At the ωB97M-V/SMD//B3LYP-D4 level, the third transition state for cleavage of the Si-Ge bond of Si(OH)3-GeH3, a cluster model of SiGe, by OH⁻ in the presence of N(CH3)4⁺ in aqueous solution (3 further explicit waters, etchant at 1 mol/L, its parts already together, associative path; at this point: H transfer) shows an intrinsic atomic orbital charge on the central Si of 1.91 e and an intrinsic atomic orbital charge on the leaving Ge of -0.13 e.
According to ωB97M-V/SMD//B3LYP-D4, the third intermediate in the aqueous cleavage of the Si-Si bond of SiH(SiH3)F-SiH3 (a cluster model of silicon) by NH2O⁻ (3 further explicit waters, etchant at 1 mol/L, associative path; at this point: with the bond broken and a new group on the center) has an intrinsic atomic orbital charge on the central Si of 1.25 e and an intrinsic atomic orbital charge on the leaving Si of -0.23 e.
According to ωB97M-V/SMD//B3LYP-D4, the third transition state in the aqueous cleavage of the Si-Si bond of Si(OH)F-Si on an edge of a ten-atom cage cut from silicon and capped with H, as on a (100) face (a cluster model of silicon) by water (helped by NH3) (3 further explicit waters, etchant at 1 mol/L, associative path; at this point: H transfer) has an intrinsic atomic orbital charge on the central Si of 1.58 e and an intrinsic atomic orbital charge on the leaving Si of -0.21 e.
At the ωB97M-V/SMD//B3LYP-D4 level, the second intermediate in the aqueous cleavage of the Si-H bond of SiH3-H by OH⁻ with N(CH3)4⁺ (3 further explicit waters, etchant at 1 mol/L, its parts already together, associative path; at this point: with the bond broken and a new group on the center) shows an intrinsic atomic orbital charge on the central Si of 1.01 e, an intrinsic atomic orbital charge on the leaving H of -0.49 e and a Si-O Wiberg bond order (new bond) of 0.79.
At the ωB97M-V/SMD//B3LYP-D4 level, the second intermediate in the aqueous cleavage of the Si-Sb bond of Si(OH)3-SbH2 (a cluster model of antimony-doped silicon) by HF (3 further explicit waters, etchant at 1 mol/L, associative path; at this point: with the bond broken and a new group on the center) shows an intrinsic atomic orbital charge on the central Si of 2.01 e, an intrinsic atomic orbital charge on the leaving Sb of -0.49 e and a Si-F Wiberg bond order (new bond) of 0.62.
At the ωB97M-V/SMD//B3LYP-D4 level, the fifth transition state in the aqueous cleavage of the Si-Ge bond of Si(OH)F2-GeH3 (a cluster model of SiGe) by HF2⁻ (3 further explicit waters, etchant at 1 mol/L, associative path; at this point: H transfer) shows an intrinsic atomic orbital charge on the central Si of 2.05 e and an intrinsic atomic orbital charge on the leaving Ge of -0.21 e.
At the ωB97M-V/SMD//B3LYP-D4 level, the third transition state in the aqueous cleavage of the Si-H bond of Si(OSiH3)2(SiH3)-H (a cluster model of silicon's native oxide) by OH⁻ with N(CH3)4⁺ (3 further explicit waters, etchant at 1 mol/L, its parts already together, associative path; at this point: H transfer) shows an intrinsic atomic orbital charge on the central Si of 1.51 e and an intrinsic atomic orbital charge on the leaving H of -0.46 e.
According to ωB97M-V/SMD//B3LYP-D4, INT2 for cleavage of the Si-Si bond of the silicon model cluster SiH(SiH3)2-SiH3 by OH⁻ in aqueous solution (4 further explicit waters, etchant at 1 mol/L, associative path; at this point: with the bond broken and a new group on the center) has an intrinsic atomic orbital charge on the central Si of 0.66 e, an intrinsic atomic orbital charge on the leaving Si of -0.20 e and a Si-O Wiberg bond order (new bond) of 0.74.